* tetragonal AgAl2LiSe4 (space group No. 121): PET-MAD-S 1.6 (machine-learned potential) (remark: without LO-TO splitting) highest zone-center phonon frequency 412 cm-1
* triclinic C18H14O2S2 (space group No. 2): rVV10 (remark: without LO-TO splitting) highest zone-center phonon frequency 3125 cm-1